Computed values

At the DFT-r2SCAN level, D019 Mn3Ge (30-31) shows a vacuum work function of 4.26 eV.
At the DFT-r2SCAN level, TiW7 (111) [P4/mmm, tetragonal] shows a vacuum work function of 4.15 eV.
At the DFT-r2SCAN level, BaBiO3 (110) [Pm-3m, cubic] shows a vacuum work function of 4.56 eV.
At the DFT-r2SCAN level, Ti6Ge2C (01-12) [P-3m1, trigonal] shows a vacuum work function of 4.01 eV.
At the DFT-r2SCAN level, MoPt2-type VPt2 (015) shows a vacuum work function of 4.93 eV.
According to DFT-r2SCAN, the (021) surface of ZrFe4Si2 [Pnnm] has a vacuum work function of 4.14 eV.
At the DFT-r2SCAN level, TiIrGe (210) [Pnma, orthorhombic] shows a vacuum work function of 4.57 eV.
At the DFT-r2SCAN level, Nb4B3C2 (010) [Cmcm, orthorhombic] shows a vacuum work function of 3.15 eV.